First-principles data

| crystal | symmetry | method | average distance from P to its 9 nearest neighbors [Å] |
|---|---|---|---|
| orthorhombic ordered La2YSb0.5P1.5 | Amm2, #38 | DFT-r2SCAN | 3.170 |
| orthorhombic ordered LiSrAs0.5P0.5 | Pmc21, #26 | DFT-PBEsol | 2.949 |